Simulation summary

DFT-PBE predicts that BiCl2F (P4/mmm) (remark: doubtful: the cell and its end members may not have kept one structure) has an energy of mixing from BiF3 and BiCl3 in the Pm-3m structure of -0.511 meV/atom.